DFT results

formula & symmetry & system & method & remark & surface energy σ [J/m^2] \\
\hline
Ba$_2$Bi$_2$O$_2$Se$_3$ & C2/m & (010) slab, 8.3 Å film & DFT-PBE & doubtful: it includes the strain energy of another functional's geometry & 0.50 \\
Ni2GeSi & Pmn21 & (100) surface, 6.8 Å film & DFT-PBE & - & 1.60 \\
HfTiGeSi3 & C2 & (100) surface, 6.5 Å film & DFT (LDA) & doubtful: it includes the strain energy of another functional's geometry & 2.03 \\
CoNiAl & P3m1 & (11-20) slab, 5.2 Å film & DFT-PBE & - & 2.01 \\
PdAu & P4/nmm & (100) slab, 7.2 Å film & DFT (r2SCAN) & doubtful: it includes the strain energy of another functional's geometry & 1.46 \\
LiRh2As & Fm-3m & (110) surface, 6.2 Å film & DFT-PBEsol & - & 1.24 \\
chalcopyrite zinc germanium phosphide & - & (110) slab, 7.8 Å film & DFT-PBE & - & 0.72 \\
ZrTaC$_2$ & P4/mmm & (110) slab, 6.9 Å film & PET-OMat-S (machine-learned potential) & - & 1.40 \\